DFT results

ordered PtSe0.25S0.75 [P-4m2] | r2SCAN | maximum TSM electromechanical coupling k²: 0.2 % | highest transverse thin-film piezoelectric coefficient e31,f: 0.11 C/m² | largest energy harvesting figure of merit e31,f²/ε: 0.11 GPa
strontium metaborate [P21/c] | r2SCAN | mean vibrational wavenumber of the Sr sublattice: 142 1/cm | mean vibrational wavenumber of the B sublattice: 844 1/cm | mean vibrational wavenumber of the O sublattice: 565 1/cm
PbNi3(P2O7)2 [P21/c] | r²SCAN+U (remark: without LO-TO splitting) | highest Γ-point phonon frequency: 1210 1/cm
BeSnP2 [I-42d] | r2SCAN (remark: signs depend on the cell's orientation) | ionic part of the EO coefficient r63: -0.07 pm/V | ionic part of the EO coefficient r41: 0.45 pm/V